DFT results

compound; system; theory; remark; kinetic energy of the Br along the normal (at 16.3 fs) [eV]; kinetic energy of the Br along the normal (at 32.8 fs) [eV]; kinetic energy of the Br along the normal (at 52.3 fs) [eV]; kinetic energy of the Br along the normal (at 73.3 fs) [eV]; kinetic energy of the Br along the normal (at 97.3 fs) [eV]; kinetic energy of the Br along the normal (at 122.8 fs) [eV]
reconstructed OH-terminated amorphous InGaZnO₄ surface after OH-to-Br exchange at 0.9 nm⁻²; recoil ejection of Br from the surface, kick along the outward normal to the Br atom, which has 1 Br-In bond to the surface and is outermost, 1.16 nm² cell at 0 K, one trajectory after a recoil of 4.526 eV; r2SCAN molecular dynamics; a learned potential made the glass; 4.02; 3.28; 2.57; 2.02; 1.61; 1.36